Calculated properties

ωB97M-V//ωB97X-D3(BJ) gives the vapor-phase ligand metathesis of NbF₅ with SiH₂I₂ giving NbF₄I and SiH₂FI (remark: not checked against measurements) a reaction enthalpy at 298 K of -8.0 kJ/mol, a Gibbs energy of reaction at 100 °C and 1 bar of -13.5 kJ/mol, a Gibbs energy of reaction at 200 °C and 1 bar of -14.9 kJ/mol, a Gibbs energy of reaction at 300 °C and 1 bar of -16.3 kJ/mol and a Gibbs energy of reaction at 400 °C and 1 bar of -17.6 kJ/mol.
r2SCAN gives an In atom (bonded to 6 O; 3.42 Å from the defect) at an O vacancy holding two H (charge 0; as two H on metals; the missing O was bonded to 2 In and 1 Zn; nearest metals In at 2.0 Å, In at 2.4 Å, Zn at 3.2 Å, Ga at 3.3 Å and Ga at 3.6 Å) in amorphous InGaZnO₄ (a-InGaZnO₄) (remark: not checked against measurements; a learned potential made the glass; with the core hole its sign may differ) an initial-state In 1s binding-energy shift (relative to its element's mean in the defect-free film) of -0.48 eV and an initial-state In 1s binding-energy shift (relative to the same atom without the defect) of -0.40 eV.
PBEsol predicts that N_O in a-ZrO₂ between platinum electrodes with (111) surfaces (interface 1, 1.0 Å from the electrode's outermost plane, site bonded to 1 Pt and 3 Zr, 9.9×10¹³ /cm²) (remark: one site in one model; the defect moves or rebonds away from this site; includes a wider rearrangement of the stack; not checked against measurements) has a formation energy at the electrode's Fermi level (against N2 molecules and O2 molecules) of 2.13 eV.
a collision-limit estimate on ωB97M(2)//PBE0-D3(BJ) predicts that the gas-phase reaction WCl5(OiPr) → WCl5 + OiPr (remark: not checked against measurements; spin-orbit coupling is treated only roughly) has a log10 of an upper bound on the high-pressure rate constant in s⁻¹ (200 °C) of -13.3, a log10 of an upper bound on the high-pressure rate constant in s⁻¹ (300 °C) of -7.6 and a log10 of an upper bound on the high-pressure rate constant in s⁻¹ (400 °C) of -3.6.
r2SCAN+rVV10 on r2SCAN geometries gives aluminum interstitial in methylated silica glass (SiCOH) with two methyls per three silicon atoms (charge +1, Fermi level at the gap centre, ⟨lowest-energy site⟩ averaged over the simulation cells) (remark: not checked against measurements; the glass is a bond-switching model) a solution energy (against bulk Al) of 0.63 eV and a solution energy (against a free Al atom) of -3.11 eV.
r2SCAN gives an O atom (bonded to 3 Ga; 3.26 Å from the defect) at an O vacancy holding one H (charge -1; as H on metal; the missing O was bonded to 3 Ga; nearest metals Ga at 1.5 Å, Ga at 1.6 Å, Ga at 2.1 Å, Ga at 2.7 Å and Ga at 3.4 Å) in amorphous In-Ga-Zn oxide (In:Ga:Zn = 1:4:1) (remark: such values missed their lab check; a learned potential made the glass; metals trap two of the electrons, and in HSE06 such forms are almost never as stable as charge +1) a quadrupole coupling C_Q of ¹⁷O of 5.37 MHz and a field-gradient asymmetry η of 0.50.
RPBE at r2SCAN's lattice gives the F_O-V_Si associate in α-quartz silicon(IV) oxide (charge state -1, C1 symmetry) a bond length F-Si (at the defect) of 1.587 Å and a bond length O-O (at the defect) of 1.496 Å.
r2SCAN + T-matrix and Boltzmann transport predicts that interstitial V in diamond cubic Si (Fd-3m) (charge +2, 3 unpaired electrons, no free-carrier scattering, 1e20 defects/cm³) (remark: this method missed its lab check on dopants that give free carriers; leaves out scattering by the defect's spin or reorientation) has a reduction of the lattice thermal conductivity at 300 K of 41 % and an added thermal resistivity at 300 K of 4.2 m K/kW.